Calculated properties

1. Rh3La4 [I-43d], after r2SCAN structural relaxation: LAK ρ₀ × λ, isotropic constant electron mean free path 26.5 ×10⁻¹⁶ Ω m²
2. hydroxylated m-ZrO2(-111) at a bridging OH coverage of 4.5 nm⁻², N atom (in C4H13N2OZr; bonded to 2 C and Zr) of the adsorbed product of the step O-Zr(NMe2)3* + H2O → O-Zr(NMe2)2(OH)* + HNMe2 (earlier: Zr(NMe2)4 binds at O-H and loses NMe2 as HNMe2), adsorbate coverage of 0.75 per nm²: HSE06 ΔSCF on r2SCAN+rVV10 geometries (remark: not checked against measurements; the product may have lower forms) N 1s CLS (reference: N coordinated to 2 C and 1 Zr in a free Zr(NMe2)4 molecule) -0.48 eV
3. gaseous Ge(SiCl3)Cl3, name: trichloro(trichlorosilyl)germane: ωB97X-D3(BJ) zero-point vibrational energy 0.303 eV, lowest vibrational frequency in the harmonic approximation 19 cm-1, maximum harmonic wavenumber ν̃_max 633 cm-1
4. Rh [Fm-3m], free-standing 1.14 nm thick (100) film, 6 atomic layers: r²SCAN geometry-optimised interlayer separation (layers 1 and 2 from the top) 1.820 Å, geometry-optimised interlayer separation (layers 2 and 3 from the top) 1.900 Å, geometry-optimised interlayer separation (layers 3 and 4 from the top) 1.916 Å
5. Lu,Ta co-doped antipolar orthorhombic Pbca Hf0.5Zr0.5O2 with 3.12% Lu and 3.12% Ta on the cation sites, fully relaxed, single Hf15Zr15LuTaO64 SQS: GGA-PBEsol (remark: not checked against measurements) short lattice constant of the pseudocubic cell 5.007 Å, intermediate pseudocubic lattice constant 5.061 Å, maximum pseudocubic lattice parameter 5.233 Å
6. bare Cu(111), reaction Ru(EtCp)2 → Ru(EtCp)* + EtCp* (Ru(EtCp)2 = bis(ethylcyclopentadienyl)ruthenium) at a full inhibitor layer of 1-octanethiol (bound by OctSH → C8H17S* + ½ H2; 6.1 per nm²), 1.48 nm² cell, gas at 10 Pa: transition-state theory on r2SCAN+rVV10 (remark: not checked against measurements; from a constrained structure, not a true saddle; the final products' energy is unknown; the inhibitors move aside, over an unknown barrier; with estimated vibrations) log10 of the net rate per site in s⁻¹ at 150 °C, ignoring competing reactions -145.1, log10 of the net rate per site in s⁻¹ at 250 °C, ignoring competing reactions -117.5, log10 of the net rate per site in s⁻¹ at 350 °C, ignoring competing reactions -98.7
7. amorphous InGaZnO4, Ga atom (bonded to 4 O; 3.93 Å from the defect) at interstitial H (charge -1; as a hydroxyl; nearest metals Ga at 2.4 Å, Zn at 2.7 Å, In at 2.7 Å, Ga at 2.9 Å and Ga at 3.0 Å): r²SCAN (remark: not checked against measurements; a learned potential made the glass; metals trap two of the electrons, and in HSE06 such forms are almost never as stable as charge +1; includes a lasting rearrangement of the glass; without the cell's charged background, about 0.2 eV higher per unit of positive charge; with the core hole its sign may differ) Ga 1s BE shift (initial state only) vs. mean Ga BE of the defect-free film 0.32 eV, defect-induced initial-state shift in the Ga 1s binding energy of the same atom 0.00 eV
8. Si-I, (Sn_Si–Ga_Si) defect complex, charge 0, spin 1/2, about C3v symmetry, nucleus: Ga with 3 Si at 2.36 to 2.37 Å and 1 Sn at 2.66 Å, part of the defect, 2.66 Å from the atom with the most spin: HSE (remark: probably depends on the cell's size; the isotropic part lacks core polarization) principal value of A(⁶⁹Ga) closest to zero -52.8 MHz, ⁶⁹Ga principal hyperfine coupling constant (second largest in magnitude) -52.8 MHz, ⁶⁹Ga principal hyperfine coupling constant (largest in magnitude) 71.1 MHz